Computed values

HSE06+D3 run on fcc Ar in Fm-3m, #225, at p = 4.5 GPa finished: volume = 27 Å³/atom